Simulation summary

[r²SCAN] (101)-oriented tetragonal intermetallic ZrAl3 surface (I4/mmm), D023 structure, 15.6 Å slab, with a stepped cut in a cell of 8.00 × 9.06 Å at 77°: workfunction (the lower of its 2 distinct values) = 4.02 eV, workfunction (the higher of its 2 distinct values) = 4.16 eV
[r2SCAN+rVV10] α-cristobalite SiO2(101) with 4.9 single silanols per nm², band of the In-O stretch of OH bonded to In (one mode per cell) at the reacting site after the step In-O-H* + HfCl4 → In-O-HfCl3* + HCl (earlier: InMe3 binds at O-H and loses Me as CH4, then H2O replaces the grafted group's Me with OH, releasing CH4 (twice)), 1.6 nm² cell (remark: not checked against measurements; the product may have lower forms): infrared band strength per cell for out-of-plane polarisation = 0.8 km/mol
[HSE06 ΔSCF on r2SCAN geometries] amorphous oxide of In and Zn in the atomic ratio 2:1, In atom (neighbours O at 2.11, 2.11, 2.18, 2.19 and 2.32 Å; H at 1.97 Å; nearest metal In at 3.22 Å; 1.97 Å from the defect) at an O vacancy holding one H (charge -1; as H on metal; the missing O was bonded to 3 In; nearest metals In at 1.7 Å, In at 2.3 Å, In at 2.5 Å, In at 3.0 Å and In at 3.0 Å) (remark: not checked against measurements; a learned potential made the glass; the structure isn't a minimum in HSE06; it may ionize in a larger cell; metals trap two of the electrons, and in HSE06 such forms are almost never as stable as charge +1; without the cell's charged background, about 0.2 eV higher per unit of positive charge): core-electron binding energy shift ΔCEBE of In 3d from the In mean in the defect-free film = 0.03 eV
[PBE0-D3(BJ)//ωB97X-D3(BJ)] the gas-phase abstraction AlH(CH3)2 + CF3 → AlH(CH2)(CH3) + CHF3: 298 K reaction enthalpy = -26.1 kJ mol⁻¹
[binary-encounter-Bethe (BEB) theory on G0W0 levels//ωB97X-D3(BJ)] gaseous BMe2(NiPr2), name: (diisopropylamino)dimethylborane (remark: not checked against measurements): electron energy at the peak of the ionisation cross section = 72 eV
[r2SCAN on HSE06 geometries] monoclinic Ga2O3, complex of a Zn dopant on a Ga site and a Fe dopant on a Ga site (Zn_Ga–Fe_Ga), charge +1, spin 3/2, on the Ga site with 4 O at a mean 1.84 Å and the Ga site with 6 O at a mean 2.00 Å, about C1 symmetry, nucleus: Fe with 6 O at 1.72 to 2.00 Å, part of the defect and with the most spin (remark: the ground state is unsure): site spin magnetisation (Voronoi-cell integration) = 2.402 electrons
[RPBE at r2SCAN's lattice] α-GaN, complex of a Fe dopant on a Ga site and a F dopant on a N site (Fe_Ga–F_N), charge +2, Cs symmetry, atom: the defect's F, with 1 Fe and 3 Ga as neighbours: Einstein frequency along the stiffest axis (all other atoms fixed, 72-site supercell, single k-point) = 276 cm^-1
[HSE06 on r2SCAN geometries] amorphous oxide of In and Ga in the atomic ratio 3:1, In atom (bonded to 5 O at 2.08 to 2.17 Å), quenched sample no. 5, free of defects (remark: such values missed their lab check, which had only other elements; a learned potential made the glass): quadrupole coupling constant C_Q of ¹¹⁵In = 147 MHz
[HSE06] a regular Ge-Ge bond with added H near the interface of nitrided GeO2 on Ge(001), 1.1 Å into the Ge from interface 2 (remark: one site in one model; the passivant doesn't stay bonded at the defect; the defect moves or rebonds away from this site): total spin magnetization in charge state 0 = 1 μB, shortest bond length of the H atom, to O, charge state 0 = 0.972 Å, intrinsic atomic orbital (IAO) partial charge of H in charge state 0 = 0.39 e, peak single-atom spin from Hirshfeld population analysis, on Ge, in the 0 charge state = 0.45 μB
[harmonic transition-state theory on RPBE//rev-vdW-DF2] RuCl2(CO)3(a) → RuCl2(CO)2(a) + CO(a) on oxygen-precovered ruthenium (0001) at 7.9 O nm⁻², slab cell with a surface area of 1.02 nm² (remark: may be too fast, as any rise to the separated fragments isn't counted): lg(k_fwd/s⁻¹) at 200 °C = 7.1, lg(k_fwd/s⁻¹) at 300 °C = 8.0, lg(k_fwd/s⁻¹) at 400 °C = 8.7, log10 of the unblocked reaction probability per gas-surface encounter at 300 °C (no blocking by the layer) = -8.1
[HSE06] HfSiO4 (I41/amd), Fe on Hf's site, charge -2, spin 2, about D2d symmetry, nucleus: O with 1 Si at 1.60 Å, 1 Hf at 2.15 Å and 1 Fe at 2.16 Å, 2.16 Å from the atom with the most spin, mean of 4 alike (remark: the sign means little, as η is near 1): ¹⁷O quadrupole coupling constant = -2.71 MHz, EFG asymmetry parameter η = 0.94
[r2SCAN ΔSCF on r2SCAN+rVV10 geometries] OH- and H-passivated Si(100)-2×1 (one of each per dimer, OH lining one side of the row and H the other), C atom (in a molecule with no bond to the surface; bonded to 3 H and C; one of 2 alike) of intact adsorbed iPrOH, adsorption density 0.85 nm⁻² (remark: not checked against measurements; the surface is metastable, as it has a lower form): C 1s XPS binding-energy shift relative to C bonded to 3 H and C in gaseous propan-2-ol, mean over 2 such atoms = -1.27 eV, initial-state part of the C 1s shift (relative to C bonded to 3 H and C in gaseous iPrOH, a mean over 2 such atoms) = -0.03 eV, final-state (screening) part of the C 1s shift (relative to C bonded to 3 H and C in gaseous iPrOH, a mean over 2 such atoms) = -1.24 eV
[HSE06 on r2SCAN geometries] amorphous oxide with a metal composition of In:Ga:Zn = 3:1:1, O atom (neighbours Zn at 1.90 Å (which has 4 O), In at 2.15 Å (5 O), Zn at 2.17 Å (4 O), In at 2.20 Å (5 O); 2.13 Å from the defect) at an O vacancy holding one H (charge +1; as H on metal; the missing O was bonded to 2 In and 2 Zn; nearest metals Zn at 1.5 Å, In at 2.2 Å, In at 2.3 Å, Zn at 2.3 Å and Zn at 3.4 Å) (remark: such values missed their lab check; a learned potential made the glass): C_Q (e²qQ/h) of ¹⁷O = -1.67 MHz, EFG asymmetry parameter η = 0.36
[BEEF-vdW on rev-vdW-DF2 geometries] clean alpha-Al2O3 (0001), ordered monolayer of the carboxylic acid C19H38O2 (R-COOH → RCOO* + H*, R = octadecyl, H* on a surface anion) (remark: not checked against measurements; a small difference, which magnifies errors): differential reaction energy per molecule from 2.56 to 3.41 molecules/nm² (negative = favorable) = -3.5 eV
[r2SCAN+rVV10] 2H-MoTe2, B dopant on a Mo site (B_Mo) (remark: the spin is unsure; a lower state may be missing): number of singly occupied orbitals in the -2 charge state = 1, local magnetic moment on the B atom in charge state -2, within its PAW sphere = 0.00 μB
[r²SCAN] Y at the Cu(111)/bcc Ta(110) coincidence interface, most stable site, one solute atom per 0.78 nm², matched at 14:10 surface cells, rotated by 10.2°, Ta strained by 3.1% and -2.7% (remark: an idealized interface, with no sites tried inside the Ta): closest Y-Cu separation at the solute atom = 2.66 Å, Bader charge on the Y solute atom = 1.54 e, Voronoi atomic volume of segregated Y = 14.3 Å³
[r2SCAN+rVV10] wurtzite-type ZnO(0001) capacitor with V-terminated VN(111) electrodes at zero bias, 8 cation planes thick, rock-salt VN strained to fit the film, single domain, planes counted from the interface that the polarization points away from (remark: not checked against measurements; an electrode reconstructed; an interface reacted): out-of-plane polar off-centering of cations relative to anions in cation plane 1 = 1.35 Å, out-of-plane polar off-centering of cations relative to anions in cation plane 2 = 0.67 Å, out-of-plane polar off-centering of cations relative to anions in cation plane 3 = 0.66 Å, out-of-plane polar off-centering of cations relative to anions in cation plane 4 = 0.65 Å, out-of-plane polar off-centering of cations relative to anions in cation plane 5 = 0.65 Å, out-of-plane polar off-centering of cations relative to anions in cation plane 6 = 0.65 Å
[r2SCAN-D4/SMD//B3LYP-D4 with no outer waters and a literature proton hydration energy] acid ionization [Co(C2H5O7P2)(H2O)3](aq) ⇌ H⁺(aq) + [Co(C2H4O7P2)(H2O)3]⁻(aq), ligand, in any protonation state: 1-hydroxyethane-1,1-diphosphonate (remark: the same calculation in ωB97M-V/SMD missed its lab check; the method's mean absolute error on like measurements is 4.0 log units; a ligand is largely a radical, so the oxidation state is only formal): −log K_a at 25 °C = 2.3
[r²SCAN] amorphous oxide with a metal composition of In:Ga:Zn = 2:1:2, In atom (bonded to 6 O; 3.73 Å from the defect) at an O vacancy holding one H (charge -1; as H on metal; the missing O was bonded to 1 Ga and 3 Zn; nearest metals Zn at 1.7 Å, Ga at 2.1 Å, Zn at 2.5 Å, Zn at 2.8 Å and In at 2.8 Å) (remark: such values missed their lab check, which had only other elements; a learned potential made the glass; it may ionize in a larger cell; metals trap two of the electrons, and in HSE06 such forms are almost never as stable as charge +1): quadrupole coupling constant C_Q of ¹¹⁵In = 204 MHz, EFG asymmetry parameter η = 0.59
[r2SCAN+rVV10] clean InP(001)-2×4 with mixed dimers, reaction NH3(g) → NH2* + H* (dissociative adsorption; NH2 goes to the In atom and H to the P atom) at the two atoms of one dimer (bare In and bare P), 2.77 nm² cell (remark: charges from the smooth valence density): transition-state Bader charge of the reacting indium atom = 0.65 e, transition-state Bader charge of the reacting phosphorus atom = -0.71 e, transition-state Bader charge of the reacting nitrogen atom = -1.33 e, transition-state Bader charge of the reacting hydrogen atom = 0.12 e
[GGA-PBEsol] single In atom adsorbed on Au(111) (remark: the same calculation in r2SCAN+rVV10 missed its lab check on metal adatoms): ΔE_ads from the free atom (negative = exothermic) = -2.996 eV
[r2SCAN molecular dynamics] clean Ge(100) surface with the p(2×2) buckled-dimer reconstruction, one impact of a neutral 50 eV Ar atom, along the normal, straight-in line passing 0.78 Å from Ge (z = −3.0 Å) and 1.28 Å from Ge (z = −4.4 Å), z from the top, slab at 0 K (remark: one trajectory, not a mean): Ar projectile depth at deepest penetration (from the topmost host atom, positive downward) = 4.37 Å, shortest distance reached between the projectile and any germanium atom = 1.44 Å, largest recoil energy imparted to any one germanium atom of the target = 16.20 eV
[RPBE on rescaled r2SCAN geometries] cubic Al (Fm-3m), Mn-F pair (Mn on Al's site and F off-centre on a vacant Al site), 108-site supercell, pair separation 3.41 Å, lattice-site separation 3.99 Å, 2 common host neighbors, F coordinated by 3 Al (remark: the same calculation in r2SCAN missed its lab check on indium's pairs in Cu and Ag; may include binding to the vacancy beside F; may not be converged with the k-mesh): E_b (positive if bound) = 0.061 eV
[r²SCAN] amorphous oxide of In and Ga in the atomic ratio 1:2, O atom (bonded to 1 In and 2 Ga; 3.41 Å from the defect) at an O vacancy (charge 0; the missing O was bonded to 2 In and 1 Ga; nearest metals In at 1.6 Å, Ga at 1.8 Å, In at 2.7 Å, Ga at 3.0 Å and Ga at 3.3 Å) (remark: not checked against measurements; a learned potential made the glass; with the core hole its sign may differ): initial-state oxygen 1s core-electron binding energy minus its mean value in the film without defects = -0.53 eV, change in the atom's initial-state O 1s binding energy on introducing the defect = -0.30 eV
[transition-state theory with Eckart tunneling on PBE0-D3(BJ)//ωB97X-D3(BJ)] homogeneous gas-phase protolytic reaction between Ta(OH)F4 and H2O producing Ta(OH)2F3 and HF (remark: the same calculation in ωB97M-V missed its lab check on rates): log10 of the bimolecular rate constant in cm³/(molecule·s) at 100 °C (high-pressure limit) = -15.5, log10 of the bimolecular rate constant in cm³/(molecule·s) at 200 °C (high-pressure limit) = -15.0, log10 of the bimolecular rate constant in cm³/(molecule·s) at 300 °C (high-pressure limit) = -14.7, log10 of the bimolecular rate constant in cm³/(molecule·s) at 400 °C (high-pressure limit) = -14.5
[r2SCAN on HSE06 geometries] HfZrO4 (hafnium zirconium oxide) (Pc), complex of H at an interstitial site and an Al dopant on a Hf site (H_i–Al_Hf), polar orthorhombic phase, Hf and Zr in alternate (001) planes, charge -1, spin 1/2, about C1 symmetry, nucleus: Zr with 7 O at 2.04 to 2.31 Å, 3.55 Å from the atom with the most spin (remark: this charge is never the stable one): site spin magnetisation (Voronoi-cell integration) = 0.007 electrons
[transition-state theory on PBEsol with r2SCAN+rVV10's prefactor] isolated Ti adatom at a close-packed step edge of Ag(100) (remark: the same calculation in r2SCAN+rVV10 missed its lab check on barriers; the adatom is metastable, as it's lower once it enters or rearranges the surface): terrace site-to-site jump frequency per path at 25 °C = 22 s⁻¹, terrace site-to-site jump frequency per path at 100 °C = 4000 s⁻¹, terrace site-to-site jump frequency per path at 250 °C = 1.6e+06 s⁻¹, terrace site-to-site jump frequency per path at 400 °C = 4.3e+07 s⁻¹
[optB86b-vdW] a parallel bilayer of GaSe in AbbA BccB stacking, at +4% biaxial strain, sites lettered from the bottom, anions in capitals (remark: not checked against measurements; sensitive to the choice of valence shells): distance from the top atomic plane of the lower layer to the bottom atomic plane of the upper layer = 3.121 Å
[r2SCAN+rVV10] amorphous InGaZnO4 with 6.9 OH per nm², C atom (bonded to 3 H and C; one of 2 alike) of intact adsorbed ZnEt2, coverage 0.43 per nm² (remark: one small patch, and a learned potential made the glass; the surface is metastable, as it has a lower form): minimum bond distance r_min(C–H) = 1.09 Å, maximum bond distance r_max(C–H) = 1.10 Å, interatomic distance between bonded C atoms = 1.53 Å, height above the topmost non-hydrogen atom of the adsorbate-free surface = -0.1 Å
[r2SCAN ΔSCF on r2SCAN+rVV10 geometries] hydroxylated wurtzite ZnO(0001), with 5.6 bridging OH per nm², surface O atom (bonded to Zn, and to C of the adsorbate; accepting an H bond from O; 0.7 Å above the adsorbate-free surface's top heavy atom) beside intact adsorbed Mo(CO)6, coverage 0.92 per nm² (remark: its lab check passed, but had no case like this; the slab has an unscreened polarization field; the slab's own field lowers the top's lines by roughly 0.2 eV against the substrate's; a bond of the surface opens): O 1s binding energy (referenced to the vacuum level of the adsorbate-free surface, calibrated to one measured line) = 534.29 eV, O 1s binding energy shift relative to the substrate peak = 1.02 eV, initial-state term of ΔE_B(O 1s) relative to the substrate line = 0.42 eV
[r²SCAN] Ta2N (P-3m1), free-standing 1.02 nm diameter [0001] nanowire, 30 atoms per repeat, as Ta20N10, 300 K, current along the wire, by projection on atomic spheres (remark: magnetic here, unlike the bulk, perhaps spuriously; functionals differ widely on its moments): G_undercoordinated/G_total (ballistic) = 65.0 %
[RPBE on r2SCAN geometries] orthorhombic ZrSi2 (zirconium silicide) (Cmcm), Ru dopant on a Si site (Ru_Si), lowest-energy inequivalent site, rich limits bounded by the elemental phases or spontaneous vacancy formation, competing compounds not considered (remark: not checked against measurements): defect formation energy of dissolved Ru, Zr-rich chemical potentials, bulk Ru reference = -0.19 eV, defect formation energy of dissolved Ru, Si-rich chemical potentials, bulk Ru reference = 0.64 eV